Relaxed structures from a DFT study of Ca on Ga's site next to interstitial H in GaN (P63mc)

They can include metastable forms and reference structures, such as a clean host or a free molecule. Learned potentials proposed many of the starting structures, and made any amorphous part.

A periodic cell (CaGa149HN150, charge +1, net moment 1 μB), relaxed in HSE06:
301
Lattice="15.9242 0 0 -7.9621 13.7908 0 0 0 15.534" pbc="T T T"
Ga 0.019 1.805 0.004
Ga 3.189 1.834 -0.001
Ga 9.543 1.81 0.006
Ga 12.736 1.807 0.003
Ga 11.106 4.481 0.043
Ga 1.62 4.584 0.014
Ga 4.78 4.595 0
Ga 7.942 4.589 0.003
Ga 3.218 7.36 0.002
Ga 6.351 7.365 0.004
Ga 9.454 7.396 0.034
Ga 1.604 10.135 0
Ga 4.779 10.119 -0.001
Ga 7.959 10.126 -0.001
Ga -4.77 10.153 -0.001
Ga -1.597 10.167 0.001
Ga -6.374 12.878 0.002
Ga 0.007 12.884 0.003
Ga 3.188 12.868 -0.001
Ga 6.369 12.866 -0.001
Ga -1.579 4.441 0.065
Ga 0.13 7.437 0.06
N 4.778 10.114 1.95
N -3.185 12.873 1.948
N 0.001 1.836 1.954
N 3.184 1.839 1.951
N 6.37 1.839 1.95
N 9.554 1.837 1.954
N 12.739 1.839 1.953
N -1.595 4.587 1.976
N 1.593 4.597 1.959
N 4.777 4.598 1.951
N 7.961 4.597 1.952
N 11.144 4.589 1.966
N 0.003 7.361 1.973
N 3.188 7.356 1.953
N 6.37 7.356 1.953
N 9.552 7.355 1.961
N -4.777 10.115 1.954
N -1.592 10.118 1.955
N 1.593 10.114 1.952
N 7.963 10.113 1.95
N -6.371 12.872 1.954
N 0.003 12.874 1.954
N 3.186 12.871 1.95
N 6.369 12.871 1.95
N -3.182 7.341 2.076
Ga 1.597 0.916 2.593
Ga 4.777 0.918 2.587
Ga 7.958 0.918 2.593
Ga 11.145 0.915 2.593
Ga 14.334 0.914 2.592
Ga 0.012 3.667 2.608
Ga 3.19 3.674 2.593
Ga 6.366 3.675 2.59
Ga 9.542 3.67 2.605
Ga 12.733 3.666 2.619
Ga -1.598 6.439 2.633
Ga 1.603 6.434 2.605
Ga 4.779 6.434 2.593
Ga 7.956 6.433 2.6
Ga 11.152 6.44 2.625
Ga -3.185 9.184 2.6
Ga -0.004 9.212 2.606
Ga 3.186 9.197 2.59
Ga 6.37 9.197 2.59
Ga 9.559 9.203 2.597
Ga -4.776 11.953 2.59
Ga -1.594 11.956 2.591
Ga 1.593 11.955 2.59
Ga 4.778 11.951 2.589
Ga 7.963 11.953 2.589
N 1.593 0.919 4.542
N 4.777 0.92 4.539
N 7.961 0.92 4.542
N 11.146 0.918 4.541
N 14.331 0.918 4.541
N 3.186 3.677 4.542
N 6.368 3.677 4.54
N 9.551 3.674 4.549
N 1.596 6.435 4.55
N 4.777 6.435 4.542
N 7.959 6.435 4.546
N 3.185 9.194 4.54
N 6.369 9.194 4.539
N 9.555 9.193 4.546
N -4.778 11.954 4.542
N -1.592 11.955 4.542
N 1.593 11.953 4.54
N 4.777 11.952 4.54
N 7.961 11.952 4.54
N 0.002 3.674 4.552
N 12.738 3.676 4.559
N -1.578 6.426 4.577
N 11.133 6.426 4.572
N -3.185 9.203 4.561
N 0 9.195 4.552
Ga 0.001 1.832 5.181
Ga 3.186 1.837 5.178
Ga 6.368 1.838 5.177
Ga 9.552 1.833 5.18
Ga 12.739 1.831 5.182
Ga -1.588 4.591 5.197
Ga 1.597 4.595 5.182
Ga 4.777 4.596 5.178
Ga 7.957 4.595 5.18
Ga 11.14 4.593 5.195
Ga -3.186 7.357 5.172
Ga 0.006 7.357 5.193
Ga 3.189 7.358 5.179
Ga 6.367 7.357 5.178
Ga 9.548 7.356 5.189
Ga -4.777 10.117 5.182
Ga -1.595 10.119 5.185
Ga 1.595 10.116 5.178
Ga 4.777 10.114 5.176
Ga 7.96 10.114 5.176
Ga -6.37 12.87 5.176
Ga -3.186 12.873 5.175
Ga 0 12.871 5.176
Ga 3.185 12.869 5.177
Ga 6.369 12.869 5.177
N -0.001 1.835 7.131
N 3.185 1.839 7.129
N 6.368 1.838 7.129
N 9.553 1.835 7.13
N 12.738 1.832 7.13
N -1.592 4.594 7.147
N 1.595 4.595 7.131
N 4.776 4.596 7.13
N 7.958 4.595 7.13
N 11.143 4.593 7.144
N -3.186 7.354 7.137
N 0.002 7.355 7.145
N 3.187 7.357 7.129
N 6.367 7.356 7.128
N 9.55 7.355 7.141
N -4.779 10.115 7.135
N -1.593 10.116 7.136
N 1.596 10.115 7.128
N 4.777 10.114 7.128
N 7.958 10.115 7.126
N -6.372 12.871 7.127
N -3.186 12.873 7.127
N 0.001 12.871 7.128
N 3.185 12.87 7.129
N 6.369 12.87 7.128
Ga 1.594 0.917 7.762
Ga 4.776 0.919 7.764
Ga 7.959 0.917 7.762
Ga 11.145 0.915 7.764
Ga 14.332 0.915 7.764
Ga 0.007 3.671 7.762
Ga 3.186 3.675 7.765
Ga 6.366 3.675 7.764
Ga 9.546 3.672 7.762
Ga 12.737 3.668 7.759
Ga -1.595 6.438 7.768
Ga 1.599 6.433 7.761
Ga 4.777 6.435 7.762
Ga 7.955 6.433 7.76
Ga 11.146 6.437 7.764
Ga -3.186 9.195 7.763
Ga 0.003 9.201 7.759
Ga 3.186 9.196 7.763
Ga 6.368 9.195 7.762
Ga 9.55 9.2 7.759
Ga -4.778 11.956 7.761
Ga -1.594 11.957 7.762
Ga 1.592 11.953 7.763
Ga 4.777 11.951 7.763
Ga 7.961 11.952 7.762
N 1.594 0.918 9.715
N 4.776 0.92 9.717
N 7.959 0.918 9.715
N 11.145 0.917 9.718
N 14.331 0.917 9.717
N 0.008 3.67 9.714
N 3.184 3.676 9.719
N 6.366 3.676 9.717
N 9.545 3.671 9.714
N 12.736 3.665 9.709
N -1.597 6.437 9.74
N 1.601 6.431 9.713
N 4.777 6.434 9.715
N 7.952 6.431 9.712
N 11.143 6.435 9.732
N -3.187 9.195 9.726
N 0.005 9.202 9.708
N 3.185 9.195 9.716
N 6.368 9.195 9.716
N 9.548 9.2 9.709
N -4.778 11.957 9.712
N -1.594 11.958 9.713
N 1.592 11.953 9.716
N 4.776 11.952 9.717
N 7.961 11.953 9.715
Ga 0.002 1.829 10.345
Ga 9.55 1.831 10.347
Ga 12.738 1.828 10.35
Ga -1.591 4.573 10.319
Ga 7.955 4.594 10.347
Ga 11.142 4.578 10.322
Ga -3.195 7.366 10.347
Ga 0.02 7.368 10.32
Ga 3.191 7.358 10.345
Ga 6.364 7.358 10.347
Ga 9.533 7.365 10.323
Ga -4.787 10.123 10.339
Ga -1.586 10.122 10.339
Ga -6.371 12.871 10.349
Ga -0.001 12.872 10.349
Ga 3.185 1.837 10.351
Ga 6.367 1.837 10.35
Ga 1.595 4.595 10.35
Ga 4.776 4.596 10.351
Ga 1.596 10.118 10.35
Ga 4.777 10.115 10.351
Ga 7.957 10.117 10.35
Ga -3.186 12.873 10.351
Ga 3.184 12.869 10.351
Ga 6.369 12.868 10.351
N 0 1.825 12.3
N 3.183 1.839 12.305
N 6.368 1.838 12.304
N 9.552 1.831 12.301
N 12.738 1.833 12.308
N -1.592 4.568 12.275
N 1.588 4.599 12.311
N 4.775 4.598 12.305
N 7.958 4.596 12.304
N 11.14 4.568 12.28
N 0.022 7.369 12.274
N 3.194 7.362 12.3
N 6.363 7.359 12.301
N 9.523 7.367 12.278
N -4.797 10.126 12.284
N -1.578 10.125 12.284
N 1.596 10.116 12.306
N 4.777 10.115 12.305
N 7.957 10.115 12.305
N -6.374 12.873 12.3
N -3.186 12.871 12.305
N 0.003 12.874 12.301
N 3.186 12.87 12.305
N 6.368 12.869 12.305
N -3.205 7.361 12.37
Ga -1.571 6.424 12.766
Ga 11.085 6.407 12.821
Ga 1.597 0.913 12.939
Ga 4.776 0.919 12.94
Ga 7.957 0.916 12.937
Ga 11.143 0.913 12.938
Ga 14.332 0.911 12.939
Ga 0.009 3.648 12.925
Ga 3.187 3.675 12.941
Ga 6.364 3.674 12.939
Ga 9.539 3.661 12.926
Ga 12.737 3.666 12.925
Ga 1.618 6.444 12.926
Ga 4.78 6.435 12.937
Ga 7.943 6.435 12.929
Ga 0.002 9.205 12.932
Ga 3.188 9.2 12.941
Ga 6.367 9.197 12.94
Ga 9.55 9.204 12.934
Ga -3.189 9.274 12.935
Ga -4.783 11.962 12.943
Ga -1.589 11.963 12.941
Ga 1.592 11.956 12.938
Ga 4.777 11.952 12.94
Ga 7.961 11.954 12.939
H -0.371 5.736 14.424
N -1.212 6.215 14.739
N 10.835 6.25 14.781
N -3.18 9.38 14.836
N 1.601 0.915 14.891
N 4.778 0.926 14.892
N 7.959 0.925 14.891
N 11.144 0.917 14.894
N 14.333 0.918 14.895
N 0.026 3.637 14.895
N 9.522 3.649 14.885
N 3.192 3.674 14.895
N 6.365 3.675 14.893
N 12.728 3.674 14.895
N 1.636 6.435 14.896
N 4.787 6.431 14.891
N 7.931 6.426 14.887
N -0.001 9.215 14.894
N 3.187 9.197 14.896
N 6.371 9.196 14.895
N 9.559 9.198 14.893
N -4.793 11.985 14.893
N -1.574 11.995 14.891
N 1.596 11.962 14.893
N 4.778 11.953 14.894
N 7.961 11.956 14.893
Ca -3.127 7.249 15.373
Ga 6.366 1.837 15.532
Ga -3.186 12.879 15.527

A periodic cell (CaGa149HN150), relaxed in HSE06:
301
Lattice="15.9242 0 0 -7.9621 13.7908 0 0 0 15.534" pbc="T T T"
Ga 0.014 1.804 0.003
Ga 3.188 1.834 -0.001
Ga 9.543 1.822 0.003
Ga 12.727 1.82 0
Ga 1.618 4.582 0.013
Ga 4.783 4.596 -0.001
Ga 3.221 7.359 0.003
Ga 6.362 7.358 0.002
Ga 1.602 10.133 0
Ga 4.781 10.117 -0.001
Ga -6.377 12.875 0.002
Ga 0.008 12.889 0.003
Ga 3.188 12.869 -0.001
Ga 6.368 12.865 -0.001
Ga -1.591 4.444 0.054
Ga 0.133 7.43 0.054
N 7.96 4.596 1.949
N -3.186 12.873 1.949
N 0 1.835 1.955
N 3.183 1.839 1.952
N 6.369 1.839 1.951
N 9.553 1.834 1.956
N 12.738 1.838 1.953
N -1.595 4.59 1.972
N 1.592 4.597 1.96
N 4.776 4.598 1.952
N 11.141 4.591 1.956
N 0.005 7.36 1.972
N 3.188 7.356 1.955
N 6.366 7.357 1.955
N 9.552 7.353 1.953
N -4.777 10.116 1.953
N -1.591 10.121 1.956
N 1.592 10.114 1.953
N 4.777 10.114 1.952
N 7.962 10.113 1.951
N -6.373 12.873 1.955
N 0.003 12.874 1.956
N 3.186 12.87 1.952
N 6.369 12.871 1.952
N -3.174 7.349 2.127
Ga 1.595 0.916 2.592
Ga 4.777 0.918 2.586
Ga 7.96 0.92 2.592
Ga 11.144 0.917 2.59
Ga 14.33 0.916 2.59
Ga 0.007 3.669 2.604
Ga 3.19 3.674 2.592
Ga 6.371 3.677 2.586
Ga 9.549 3.676 2.59
Ga 12.722 3.674 2.604
Ga -1.595 6.437 2.643
Ga 1.603 6.434 2.604
Ga 4.781 6.435 2.592
Ga 7.964 6.437 2.586
Ga 11.149 6.439 2.609
Ga -3.187 9.19 2.609
Ga -0.006 9.211 2.604
Ga 3.187 9.196 2.59
Ga 6.372 9.194 2.587
Ga 9.559 9.191 2.583
Ga -4.778 11.949 2.586
Ga 7.962 11.949 2.587
Ga -1.594 11.957 2.59
Ga 1.593 11.955 2.59
Ga 4.778 11.951 2.589
N 1.593 0.92 4.543
N 4.777 0.921 4.539
N 7.96 0.92 4.543
N 11.146 0.918 4.542
N 14.331 0.918 4.541
N 3.186 3.677 4.543
N 6.368 3.677 4.539
N 9.551 3.673 4.543
N 4.777 6.434 4.543
N 7.958 6.435 4.541
N 3.185 9.194 4.541
N 6.369 9.194 4.54
N 9.555 9.193 4.541
N -4.779 11.955 4.541
N -1.591 11.957 4.543
N 1.593 11.953 4.542
N 4.777 11.952 4.541
N 7.961 11.952 4.54
N 0.002 3.673 4.55
N 12.738 3.677 4.553
N -1.572 6.423 4.586
N 1.597 6.436 4.55
N 11.132 6.426 4.57
N -3.184 9.211 4.57
N 0 9.195 4.553
Ga 0 1.833 5.179
Ga 3.186 1.837 5.178
Ga 6.368 1.839 5.176
Ga 9.553 1.837 5.177
Ga 12.738 1.835 5.178
Ga -1.59 4.589 5.196
Ga 1.596 4.595 5.181
Ga 4.779 4.596 5.178
Ga 7.96 4.597 5.175
Ga 11.139 4.595 5.187
Ga -3.188 7.357 5.162
Ga 0.008 7.357 5.196
Ga 3.19 7.357 5.179
Ga 6.37 7.356 5.175
Ga 9.549 7.355 5.182
Ga -4.78 10.117 5.182
Ga -1.595 10.12 5.188
Ga 1.595 10.116 5.178
Ga 4.779 10.114 5.176
Ga 7.963 10.112 5.172
Ga -6.37 12.87 5.175
Ga -3.186 12.873 5.175
Ga 0 12.873 5.177
Ga 3.185 12.871 5.177
Ga 6.37 12.869 5.176
N 0 1.835 7.13
N 3.185 1.839 7.13
N 6.369 1.839 7.129
N 9.554 1.837 7.129
N 12.739 1.833 7.128
N -1.592 4.592 7.147
N 1.595 4.595 7.131
N 4.777 4.596 7.13
N 7.959 4.596 7.127
N 11.144 4.593 7.139
N -3.185 7.355 7.13
N 0.004 7.356 7.147
N 3.188 7.357 7.13
N 6.368 7.356 7.127
N 9.55 7.356 7.135
N -4.781 10.116 7.135
N -1.591 10.117 7.139
N 1.597 10.116 7.128
N 4.778 10.114 7.129
N 7.959 10.115 7.125
N -6.372 12.871 7.127
N -3.186 12.874 7.127
N 0.001 12.872 7.129
N 3.185 12.871 7.129
N 6.369 12.87 7.129
Ga 1.594 0.917 7.764
Ga 4.777 0.919 7.765
Ga 7.961 0.92 7.764
Ga 11.145 0.918 7.765
Ga 14.331 0.916 7.764
Ga 0.005 3.672 7.763
Ga 3.187 3.676 7.767
Ga 6.369 3.677 7.765
Ga 9.549 3.675 7.764
Ga 12.734 3.67 7.761
Ga -1.598 6.438 7.768
Ga 1.599 6.433 7.763
Ga 4.78 6.435 7.764
Ga 7.959 6.434 7.762
Ga 11.146 6.437 7.762
Ga -3.187 9.193 7.762
Ga 0.004 9.201 7.761
Ga 3.187 9.196 7.764
Ga 6.37 9.194 7.763
Ga 9.55 9.196 7.761
Ga -4.778 11.955 7.762
Ga -1.593 11.957 7.764
Ga 1.593 11.954 7.765
Ga 4.777 11.952 7.765
Ga 7.962 11.951 7.763
N 1.594 0.918 9.716
N 4.777 0.92 9.718
N 7.96 0.92 9.715
N 11.145 0.918 9.717
N 14.331 0.917 9.717
N 0.008 3.67 9.714
N 3.186 3.677 9.72
N 6.368 3.677 9.718
N 9.548 3.674 9.713
N 12.735 3.667 9.709
N -1.596 6.438 9.734
N 1.603 6.432 9.714
N 4.779 6.434 9.716
N 7.956 6.432 9.711
N 11.144 6.436 9.721
N -3.186 9.195 9.721
N 0.006 9.203 9.709
N 3.186 9.196 9.717
N 6.369 9.194 9.716
N 9.548 9.197 9.708
N -4.778 11.958 9.711
N -1.593 11.959 9.713
N 1.593 11.954 9.717
N 4.777 11.952 9.717
N 7.961 11.952 9.716
Ga 0.001 1.83 10.348
Ga -1.594 4.576 10.321
Ga 11.142 4.589 10.34
Ga 0.017 7.366 10.321
Ga 3.193 7.358 10.348
Ga 9.543 7.36 10.34
Ga -4.787 10.12 10.34
Ga -1.588 10.121 10.34
Ga 3.185 1.837 10.353
Ga 6.369 1.839 10.353
Ga 9.552 1.837 10.351
Ga 12.737 1.833 10.353
Ga 1.595 4.595 10.353
Ga 4.779 4.597 10.353
Ga 7.96 4.597 10.354
Ga -3.2 7.364 10.36
Ga 6.37 7.356 10.351
Ga 1.596 10.118 10.353
Ga 4.779 10.114 10.353
Ga 7.96 10.114 10.354
Ga -6.37 12.87 10.351
Ga -3.186 12.872 10.354
Ga 0 12.874 10.351
Ga 3.185 12.871 10.353
Ga 6.37 12.869 10.353
N 0 1.824 12.301
N 3.183 1.839 12.307
N 6.369 1.839 12.306
N 9.553 1.833 12.302
N 12.739 1.833 12.308
N -1.591 4.568 12.273
N 1.59 4.598 12.312
N 4.776 4.597 12.307
N 7.96 4.597 12.306
N 11.143 4.574 12.282
N 0.025 7.367 12.273
N 3.197 7.362 12.301
N 6.366 7.358 12.302
N 9.531 7.365 12.281
N -4.798 10.128 12.281
N -1.575 10.128 12.282
N 1.597 10.116 12.308
N 4.778 10.115 12.306
N 7.958 10.115 12.306
N -6.374 12.872 12.302
N -3.186 12.872 12.306
N 0.004 12.875 12.302
N 3.186 12.87 12.305
N 6.368 12.869 12.306
N -3.202 7.365 12.351
Ga -1.582 6.429 12.769
Ga 1.596 0.912 12.941
Ga 4.778 0.919 12.943
Ga 7.961 0.92 12.942
Ga 11.143 0.917 12.94
Ga 14.329 0.912 12.943
Ga 0.005 3.65 12.927
Ga 3.188 3.675 12.943
Ga 6.37 3.677 12.943
Ga 9.548 3.669 12.943
Ga 12.731 3.673 12.931
Ga 1.619 6.445 12.926
Ga 4.785 6.436 12.941
Ga 7.955 6.438 12.946
Ga 11.085 6.406 12.932
Ga -0.001 9.203 12.931
Ga 3.189 9.199 12.943
Ga 6.37 9.194 12.943
Ga 9.553 9.194 12.941
Ga -3.191 9.262 12.932
Ga -4.783 11.956 12.946
Ga -1.588 11.961 12.943
Ga 1.592 11.957 12.94
Ga 4.777 11.952 12.942
Ga 7.962 11.951 12.943
H -0.353 5.72 14.408
N -1.188 6.202 14.726
N 10.96 6.319 14.824
N -3.178 9.413 14.824
N 1.598 0.916 14.893
N 4.777 0.926 14.895
N 7.959 0.921 14.893
N 11.142 0.912 14.895
N 14.33 0.916 14.898
N 0.026 3.634 14.896
N 9.521 3.633 14.892
N 3.193 3.673 14.897
N 6.364 3.674 14.895
N 12.722 3.67 14.895
N 1.643 6.434 14.896
N 4.783 6.432 14.893
N 7.92 6.434 14.895
N -0.002 9.212 14.895
N 3.186 9.197 14.898
N 6.367 9.196 14.896
N 9.555 9.193 14.894
N -4.797 11.989 14.895
N -1.571 12.002 14.892
N 1.596 11.96 14.895
N 4.777 11.952 14.895
N 7.958 11.953 14.896
Ca -3.067 7.287 15.42
Ga 6.369 1.839 15.531
Ga 7.955 4.596 15.526
Ga 11.089 4.572 15.531
Ga 9.528 7.338 15.524
Ga -4.777 10.144 15.524
Ga 7.966 10.11 15.53
Ga -1.6 10.175 15.531
Ga -3.188 12.877 15.526

A periodic cell (CaGa149HN150, charge +1, net moment 1 μB), relaxed in DD-r2SCAN (18.4% exact exchange):
301
Lattice="15.8551 0 0 -7.9275 13.7309 0 0 0 15.4707" pbc="T T T"
Ga 0.02 1.797 0.006
Ga 3.176 1.827 0
Ga 6.339 1.829 0
Ga 9.501 1.803 0.007
Ga 12.682 1.8 0.005
Ga 11.057 4.457 0.047
Ga 1.614 4.564 0.015
Ga 4.76 4.575 0.001
Ga 7.908 4.57 0.005
Ga 3.205 7.329 0.004
Ga 6.323 7.333 0.006
Ga 9.408 7.368 0.038
Ga -4.749 10.11 0.002
Ga -1.59 10.122 0.003
Ga 1.597 10.091 0.002
Ga 4.759 10.075 0.001
Ga 7.924 10.083 0.001
Ga -6.345 12.822 0.004
Ga 0.007 12.829 0.004
Ga 3.175 12.813 0.001
Ga 6.341 12.811 0.001
Ga -1.569 4.423 0.066
Ga 0.13 7.405 0.061
N 0.002 1.828 1.948
N 3.171 1.832 1.944
N 6.343 1.832 1.943
N 9.513 1.83 1.947
N 12.684 1.832 1.946
N 4.757 4.579 1.944
N 7.927 4.578 1.946
N 3.174 7.325 1.946
N 6.343 7.324 1.946
N -4.756 10.072 1.948
N -1.584 10.075 1.949
N 1.586 10.071 1.945
N 4.758 10.07 1.943
N 7.929 10.07 1.944
N -6.343 12.817 1.947
N -3.171 12.817 1.942
N 0.003 12.819 1.947
N 3.173 12.816 1.943
N 6.342 12.816 1.943
N -1.587 4.568 1.969
N 1.586 4.578 1.952
N 11.096 4.57 1.96
N 0.004 7.329 1.966
N 9.511 7.324 1.955
N -3.168 7.309 2.07
Ga 1.59 0.912 2.584
Ga 4.757 0.915 2.578
Ga 7.924 0.914 2.584
Ga 11.097 0.912 2.584
Ga 14.272 0.911 2.583
Ga 0.013 3.652 2.599
Ga 3.177 3.658 2.584
Ga 6.339 3.659 2.581
Ga 9.501 3.655 2.596
Ga 12.679 3.652 2.611
Ga -1.59 6.412 2.624
Ga 1.597 6.406 2.596
Ga 4.759 6.407 2.585
Ga 7.922 6.406 2.592
Ga 11.104 6.413 2.616
Ga -3.171 9.145 2.591
Ga -0.004 9.172 2.597
Ga 3.173 9.157 2.581
Ga 6.343 9.157 2.581
Ga 9.518 9.165 2.589
Ga -4.754 11.902 2.581
Ga -1.587 11.904 2.582
Ga 1.586 11.904 2.581
Ga 4.758 11.9 2.58
Ga 7.929 11.902 2.58
N 1.587 0.916 4.525
N 4.757 0.917 4.521
N 7.927 0.916 4.525
N 11.098 0.915 4.524
N 14.27 0.915 4.524
N 0.002 3.658 4.534
N 3.172 3.661 4.524
N 6.341 3.661 4.523
N 9.51 3.659 4.532
N 12.683 3.661 4.542
N 1.589 6.408 4.532
N 4.757 6.407 4.525
N 7.925 6.407 4.53
N -3.17 9.164 4.544
N 0 9.155 4.535
N 3.172 9.155 4.523
N 6.342 9.155 4.522
N 9.513 9.154 4.53
N -4.757 11.903 4.524
N -1.584 11.903 4.525
N 1.586 11.901 4.523
N 4.757 11.901 4.522
N 7.927 11.901 4.522
N -1.571 6.399 4.559
N 11.085 6.399 4.555
Ga 0.002 1.825 5.161
Ga 3.173 1.83 5.158
Ga 6.341 1.83 5.157
Ga 9.511 1.826 5.161
Ga 12.684 1.824 5.162
Ga -1.581 4.572 5.177
Ga 1.59 4.575 5.163
Ga 4.757 4.577 5.159
Ga 7.923 4.576 5.161
Ga 11.092 4.574 5.176
Ga -3.171 7.326 5.154
Ga 0.007 7.325 5.174
Ga 3.175 7.326 5.16
Ga 6.339 7.326 5.158
Ga 9.507 7.325 5.17
Ga -4.755 10.074 5.163
Ga -1.588 10.075 5.165
Ga 1.589 10.073 5.158
Ga 4.757 10.071 5.157
Ga 7.926 10.071 5.156
Ga -6.342 12.815 5.156
Ga -3.171 12.817 5.156
Ga 0 12.816 5.157
Ga 3.172 12.814 5.158
Ga 6.342 12.814 5.157
N 0 1.827 7.103
N 3.171 1.831 7.102
N 6.341 1.831 7.101
N 9.513 1.828 7.102
N 12.684 1.825 7.102
N -1.584 4.574 7.119
N 1.588 4.576 7.103
N 4.756 4.577 7.102
N 7.924 4.576 7.102
N 11.095 4.574 7.117
N -3.172 7.322 7.11
N 0.002 7.324 7.117
N 3.173 7.325 7.102
N 6.34 7.325 7.1
N 9.509 7.324 7.113
N -4.758 10.072 7.107
N -1.586 10.072 7.109
N 1.589 10.072 7.1
N 4.757 10.07 7.1
N 7.924 10.071 7.099
N -6.343 12.815 7.099
N -3.171 12.818 7.099
N 0.001 12.816 7.1
N 3.172 12.815 7.101
N 6.341 12.815 7.1
Ga 1.588 0.913 7.732
Ga 4.756 0.915 7.734
Ga 7.925 0.914 7.733
Ga 11.097 0.912 7.735
Ga 14.27 0.911 7.734
Ga 0.007 3.656 7.732
Ga 3.173 3.66 7.736
Ga 6.339 3.659 7.734
Ga 9.505 3.656 7.732
Ga 12.682 3.652 7.729
Ga -1.588 6.41 7.739
Ga 1.593 6.406 7.732
Ga 4.757 6.407 7.733
Ga 7.92 6.406 7.73
Ga 11.098 6.41 7.735
Ga -3.172 9.156 7.733
Ga 0.004 9.162 7.729
Ga 3.173 9.157 7.733
Ga 6.341 9.156 7.733
Ga 9.508 9.16 7.729
Ga -4.756 11.905 7.731
Ga -1.586 11.905 7.732
Ga 1.586 11.902 7.733
Ga 4.757 11.9 7.733
Ga 7.927 11.901 7.732
N 1.588 0.914 9.676
N 4.756 0.916 9.679
N 7.924 0.915 9.677
N 11.097 0.913 9.679
N 14.269 0.913 9.679
N 12.681 3.65 9.671
N 0.009 3.655 9.676
N 3.171 3.661 9.681
N 6.339 3.66 9.679
N 9.503 3.655 9.676
N -1.589 6.41 9.702
N 1.595 6.404 9.675
N 4.757 6.406 9.677
N 7.918 6.404 9.674
N 11.095 6.408 9.695
N -3.173 9.155 9.688
N 0.006 9.163 9.67
N 3.172 9.156 9.678
N 6.341 9.155 9.678
N 9.507 9.161 9.671
N -4.756 11.906 9.673
N -1.587 11.906 9.674
N 1.586 11.902 9.678
N 4.756 11.9 9.678
N 7.927 11.901 9.677
Ga 0.003 1.821 10.305
Ga 3.172 1.829 10.311
Ga 6.34 1.829 10.31
Ga 9.509 1.823 10.307
Ga 12.683 1.82 10.31
Ga -1.584 4.554 10.279
Ga 1.589 4.576 10.31
Ga 4.756 4.576 10.31
Ga 7.921 4.575 10.307
Ga 11.093 4.558 10.282
Ga -3.18 7.335 10.307
Ga 0.021 7.337 10.28
Ga 3.178 7.327 10.305
Ga 6.336 7.326 10.307
Ga 9.491 7.334 10.282
Ga -4.766 10.08 10.299
Ga -1.578 10.079 10.298
Ga 1.59 10.075 10.31
Ga 4.757 10.071 10.311
Ga 7.923 10.074 10.31
Ga -6.343 12.816 10.308
Ga -3.172 12.817 10.311
Ga 0 12.816 10.308
Ga 3.171 12.813 10.31
Ga 6.342 12.813 10.31
N -1.584 4.548 12.227
N 11.092 4.548 12.232
N 0.024 7.337 12.226
N 9.482 7.336 12.229
N -4.776 10.083 12.236
N -1.57 10.081 12.236
N 0.001 1.817 12.251
N 3.17 1.832 12.256
N 6.341 1.831 12.256
N 9.511 1.823 12.253
N 12.684 1.826 12.259
N 1.582 4.58 12.263
N 4.755 4.578 12.257
N 7.924 4.577 12.256
N -3.191 7.329 12.323
N 3.182 7.331 12.251
N 6.336 7.328 12.252
N 1.59 10.073 12.257
N 4.757 10.072 12.256
N 7.923 10.072 12.257
N -6.346 12.817 12.252
N -3.172 12.815 12.256
N 0.004 12.818 12.252
N 3.173 12.815 12.256
N 6.341 12.814 12.256
Ga -1.563 6.397 12.716
Ga 11.037 6.38 12.764
Ga 1.591 0.909 12.888
Ga 4.756 0.915 12.889
Ga 7.923 0.912 12.887
Ga 11.095 0.91 12.887
Ga 14.27 0.907 12.888
Ga 0.01 3.632 12.875
Ga 9.498 3.644 12.876
Ga 3.174 3.659 12.89
Ga 6.337 3.658 12.888
Ga 12.683 3.651 12.874
Ga 1.613 6.417 12.876
Ga 4.759 6.407 12.886
Ga 7.908 6.407 12.878
Ga -3.175 9.234 12.884
Ga 0.003 9.165 12.881
Ga 3.175 9.161 12.89
Ga 6.34 9.158 12.889
Ga 9.509 9.165 12.883
Ga -4.762 11.91 12.892
Ga -1.581 11.911 12.891
Ga 1.586 11.904 12.888
Ga 4.757 11.9 12.889
Ga 7.927 11.903 12.888
H -0.369 5.714 14.362
N -1.205 6.188 14.68
N 10.782 6.222 14.72
N 1.594 0.912 14.832
N 4.758 0.922 14.833
N 7.925 0.921 14.832
N 11.096 0.915 14.835
N 14.272 0.915 14.836
N 0.028 3.62 14.836
N 9.482 3.633 14.826
N 3.18 3.658 14.835
N 6.338 3.659 14.833
N 12.674 3.661 14.835
N 1.63 6.408 14.837
N 4.766 6.404 14.831
N 7.897 6.399 14.828
N 0 9.175 14.834
N 3.174 9.157 14.837
N 6.344 9.157 14.836
N 9.517 9.16 14.834
N -3.166 9.341 14.776
N -4.772 11.934 14.833
N -1.567 11.942 14.832
N 1.59 11.91 14.834
N 4.758 11.902 14.834
N 7.926 11.905 14.834
Ca -3.118 7.213 15.308
Ga -3.172 12.823 15.466
